Simulation summary

MGGAC run on technetium tribromide (TcBr3) (Pmmn, orthorhombic), neutral Tc vacancy (V_Tc), 32-atom host supercell finished: DOS near EF (about ±0.4 eV) = 0.943 states/eV per atom